[Ce(HO₂)₂(H₂O)₅]⁺(aq) (square antiprismatic, doublet, ligand bound by 2 O and 1 OH, protonated at O and coordinated O; ligand, in any protonation state: peroxide) was studied in B3LYP-D4/C-PCM with 12 explicit outer waters, where its average Ce–O bond distance to the ligand equals 2.382 Å, its mean bond length from Ce to the ligand's OH equals 2.650 Å, its d_avg(Ce–OH₂) equals 2.621 Å, its total number of HBs donated to the outer solvating waters equals 11 and its number of H-bonds accepted from outer-shell waters equals 8.